Computed values

Q: What does PBEsol on HSE06 geometries give for the carbon-carbon pair (Cᵢ–Cᵢ) in C (carbon) in Fd3̄m, #227 (charge -1, spin 1/2, about C1 symmetry, nucleus: C with 3 C at 1.28 to 1.38 Å, part of the defect, 2.4 Å from the atom with the most spin)?
A: The isotropic ¹³C hyperfine coupling constant is 1.96 MHz, the axial component b of the carbon-13 hyperfine tensor (A∥ = a + 2b) is 4.36 MHz and the Voronoi atomic spin population ρ is 0.031 electrons.

Task: estimate the ωB97M-V//ωB97X-D3(BJ) result for gaseous c-C4F7 (name: heptafluorocyclobutyl radical).
Answer: proportion of C 2p character in the vertically ionised molecular orbital 65 %, proportion of F 2p character in the vertically ionised molecular orbital 28 %, fraction of the vertically ionized orbital outside the occupied free-atom shells 6 % and RMS radius of the orbital vacated by vertical ionization 1.4 Å

Q: What does r²SCAN+rVV10 give for a single Ti adatom on monolayer MoS2 (remark: functionals disagree on its spin)?
A: The d_min(adatom–S) at the saddle point of the lowest-energy hopping path is 2.33 Å, the adatom z coordinate at the saddle point of the easiest hop, with the clean surface's topmost atom at z = 0 is 1.59 Å, the Bader charge at the saddle point of the lowest-barrier hop is 1.03 e and the magnitude of the adatom's Hirshfeld spin moment at the transition state of the lowest-barrier hop is 2.38 μB.

Task: estimate the RPBE//r²SCAN+rVV10 result for the etch step XeF2(g) → F (on 1 Si) + XeF (on 1 Si) (XeF2 breaking its Xe-F bond) on pristine Si–Co–Si-terminated (111) surface of CoSi₂ (periodic surface cell, 1.10 nm² in area) (remark: not checked against measurements).
Answer: reaction energy with the separated reactants as the zero of energy -2.11 eV

Task: estimate the PBE0-D3(BJ) result for the gas-phase reaction MoCl5(AsH3) → MoCl5 + AsH3 (remark: this method missed its lab check).
Answer: bond dissociation enthalpy at 298 K 48.6 kJ/mol and reaction entropy ΔSr (298 K, 1 bar) 127 J/(mol K)

Q: What does r²SCAN give for the D022 Al3Nb(112) / 7.3 Cl atoms per nm² / D022 Al3Nb(112) junction (from the lower lead upward, close-packed rows aligned, the leads mutually twinned) (remark: an idealized interface)?
A: The minimum Cl-Al internuclear distance is 2.51 Å and the minimum Cl-Nb internuclear distance is 2.45 Å.

Q: What does rev-vdW-DF2 give for the Langmuir–Hinshelwood step cyclo[C(CHCH₂)CHCHCHCHCH](a) + O(a) → cyclo[C(CHCH)CHCHCHCHCH](a) + OH(a) over Mo(111) (remark: not checked against measurements)?
A: The reaction energy at infinite separation of the adsorbed species is 0.59 eV.

Q: What does r²SCAN give for an O atom (bonded to 3 In; 2.75 Å from the defect) at an O vacancy holding two H (charge 0; as two H on metals; the missing O was bonded to 2 In and 2 Zn; nearest metals Zn at 1.8 Å, Zn at 2.0 Å, In at 2.2 Å, Ga at 3.4 Å and Ga at 3.5 Å) in amorphous InGaZnO₄ generated with a cooling rate of 270 K/ps (remark: not checked against measurements; a learned potential made the glass; includes a lasting rearrangement of the glass; with the core hole its sign may differ)?
A: The initial-state O 1s core-level binding energy shift relative to the O average in the defect-free film is -0.53 eV and the initial-state chemical shift of the O 1s XPS binding energy from the same atom's defect-free value is 0.07 eV.

Q: What does r²SCAN + 3- and 4-phonon and isotope scattering give for 3C-carborundum (remark: not checked against measurements)?
A: The mean phonon relaxation rate 1/τ (T = 300 K, f = 2 THz) is 1.8 ns⁻¹, the mean phonon relaxation rate 1/τ (T = 300 K, f = 3 THz) is 10 ns⁻¹, the mean phonon relaxation rate 1/τ (T = 300 K, f = 4 THz) is 7.8 ns⁻¹, the mean phonon relaxation rate 1/τ (T = 300 K, f = 6 THz) is 26 ns⁻¹, the mean phonon relaxation rate 1/τ (T = 300 K, f = 8 THz) is 28 ns⁻¹ and the mean phonon relaxation rate 1/τ (T = 300 K, f = 12 THz) is 100 ns⁻¹.

Task: estimate the rev-vdW-DF2 result for the reaction CH2CHCH2* + O* → CH2CHCH* + OH* on Ru(0001) (remark: this method missed its lab check).
Answer: activation barrier from reactants adsorbed at infinite separation 1.46 eV

Q: What does r²SCAN give for an O atom (bonded to 3 In; 3.90 Å from the defect) at an O vacancy holding one H (charge +1; as H on metal; the missing O was bonded to 3 In; nearest metals In at 2.0 Å, In at 2.3 Å, In at 2.4 Å, In at 3.1 Å and In at 3.6 Å) in non-crystalline In–Ga–Zn oxide with [In]:[Ga]:[Zn] = 10:1:1 (remark: such values missed their lab check; a learned potential made the glass)?
A: The C_Q(¹⁷O) is 5.33 MHz and the η (EFG) is 0.44.

Q: What does r²SCAN give for a Ga atom (bonded to 4 O; 3.74 Å from the defect) at an O vacancy holding one H (charge -1; as H on metal; the missing O was bonded to 2 Ga and 2 Zn; nearest metals Ga at 1.1 Å, Ga at 1.7 Å, Zn at 2.5 Å, Ga at 3.2 Å and Zn at 3.4 Å) in amorphous Ga-Zn-O with Ga:Zn = 2:1 (remark: not checked against measurements; a learned potential made the glass; metals trap two of the electrons, and in HSE06 such forms are almost never as stable as charge +1; includes a lasting rearrangement of the glass; without the cell's charged background, about 0.2 eV higher per unit of positive charge; with the core hole its sign may differ)?
A: The initial-state Ga 1s core-level binding energy shift relative to the Ga average in the defect-free film is -0.16 eV and the initial-state chemical shift of the Ga 1s XPS binding energy from the same atom's defect-free value is -0.20 eV.

Task: estimate the r²SCAN+rVV10 result for polar orthorhombic (Pca21) ZrO2 with N on 3.12% of the anion sites and H on 3.12% of the anion sites (Zr₃₂O₆₀N₂H₂ supercell, zero stress) (remark: not checked against measurements).
Answer: orientationally averaged ε∞ 5.19

Q: What does HSE06 on r²SCAN+rVV10 geometries give for cation-deficient rocksalt GaN with 12.5% Ge and 4.17% compensating vacancies on the cation sublattice (fully relaxed Ga₄₀Ge₆N₄₈ supercell, one special quasi-random structure) (remark: the same calculation in r2SCAN+rVV10 missed its lab check)?
A: The E − Ewz is 834.2 meV per formula unit.

Q: What does r²SCAN+rVV10 give for the reaction Hf(C2H5)2* + 2 F* → Hf vacancy + HfF2(C2H5)2(g) at a top Hf atom (originally bonded to 6 F) on HfF₄ in amorphous form (periodic surface cell, 1.39 nm² in area) (remark: not checked against measurements; one site of one small amorphous model)?
A: The desorption energy (E_des) of the etch product is 3.12 eV.

Q: What does r²SCAN give for Co replacing Sc at the Σ3 (112) symmetric tilt boundary about [11̄0] in Cu3Au-type Al₃Sc (Γ = 1/1.64 atoms/nm²) (remark: not checked against measurements)?
A: The impurity segregation energy at the most favourable site with respect to a substitutional lattice site in bulk Al₃Sc (negative = exothermic) is -1.28 eV.

Q: What does r²SCAN+rVV10 give for the removal of one surface atom as W(g) on H adsorbed on clean W(110), coverage 1.2 nm⁻² (periodic surface cell, 0.85 nm² in area) (remark: not checked against measurements; an upper bound)?
A: The E_removal (easiest site found, any ligands from the surface) is 10.24 eV.

Q: What does r²SCAN ΔSCF give for the oxygen-oxygen pair (Oᵢ–Oᵢ) in Ge (germanium) (at the measured lattice, charge 0, atom: O with 2 Ge at 1.79 to 1.82 Å, part of the defect) (remark: such values missed their lab check; one k-point can split like atoms by about 0.3 eV)?
A: The O 1s core-level binding energy shift relative to interstitial O in charge state 0 is 0.00 eV, the initial-state contribution to the O 1s core-level shift relative to interstitial O in charge state 0 is -0.03 eV and the core-hole screening contribution to the O 1s binding-energy shift with respect to the oxygen interstitial with charge 0 is 0.03 eV.

Q: What does ωB97M-V//ωB97X-D3(BJ) give for the gas-phase dissociative electron attachment e⁻ + WOI → WI⁻ + O (remark: not checked against measurements; a ground state's spin is unsure)?
A: The thermochemical threshold at 0 K is 5.57 eV.

Task: estimate the transition-state theory on rev-vdW-DF2//r²SCAN+rVV10 result for the reaction Ru(tmm)(CO)3 → Ru(tmm)(CO)2* + CO (Ru(tmm)(CO)3 = tricarbonyl(trimethylenemethane)ruthenium) at a full inhibitor layer of HCOOH (bound by HCOOH + OH* → CHO2* + H2O; 4.1 per nm²) on amorphous SiO2 with 4.1 OH per nm² (1.45 nm² cell, gas at 10 Pa) (remark: not checked against measurements; an unconfirmed saddle; one patch of a glass that a learned potential made; the separated products may be too high; the slab has a lower form; with estimated vibrations).
Answer: base-10 logarithm of the per-site net rate in s⁻¹ at 150 °C, assuming no competing reactions -18.3, base-10 logarithm of the per-site net rate in s⁻¹ at 250 °C, assuming no competing reactions -15.1 and base-10 logarithm of the per-site net rate in s⁻¹ at 350 °C, assuming no competing reactions -12.9

Q: What does r²SCAN give for an interstitial O2 molecule in amorphous In-Ga-Zn oxide (In:Ga:Zn = 2:1:2) (at a site beside a void where it rests at charge 0 as a triplet O2 molecule, with O bonded to no metal, and O bonded to no metal) (remark: a learned potential made the glass; not checked against measurements, and a related check on crystals missed; one site in one model; in a larger cell the conduction band may take its electrons)?
A: The correlation energy U including structural relaxation is 0.48 eV.

Task: estimate the transition-state theory on HSE06-D3(BJ)//r²SCAN+rVV10 result for the reaction C2H5S2* + H* → ethanedithiol at a full inhibitor layer of 1,2-ethanedithiol (bound by ethanedithiol + NH2* → C2H5S2* + NH3; 3.4 per nm²) on amorphous Si₃N₄ film surface with NH₂ and NH site densities of 4.3 and 4.3 nm⁻², respectively (1.16 nm² of surface per supercell) (remark: r2SCAN+rVV10 missed its lab check on layers' densities and losses; a lower path may exist; its edge-sharing tetrahedra may be unusually reactive; one patch of a glass that a learned potential made; the adsorbed product is no minimum; the products lie above the transition state; the reference surface relaxed to a lower form; the slab has a lower form; with estimated vibrations).
Answer: base-10 logarithm of the per-site net rate in s⁻¹ at 150 °C, assuming no competing reactions -26.0, base-10 logarithm of the per-site net rate in s⁻¹ at 250 °C, assuming no competing reactions -17.7, base-10 logarithm of the per-site net rate in s⁻¹ at 350 °C, assuming no competing reactions -12.1 and base-10 logarithm of the per-site net rate in s⁻¹ at 450 °C, assuming no competing reactions -8.1

Q: What does r²SCAN-D4//PBE0-D3(BJ) give for the gas-phase reaction AlH2(OMe) → AlH + MeOH (remark: not checked against measurements)?
A: The HTS − H_reactants at 298 K, single step is 279.3 kJ/mol.

Q: What does RPBE on r²SCAN geometries give for the recoil ejection of F from the surface of amorphous HfO2 with 6.7 OH per nm², then modified (OH replaced by F: 0.8 per nm²) (1.19 nm² slab at 0 K, outermost F launched along the outward normal, 1 bond to substrate Hf) (remark: not checked against measurements; a learned potential made the glass)?
A: The vertical dissociation energy for removing a neutral fluorine atom at fixed geometry is 7.03 eV.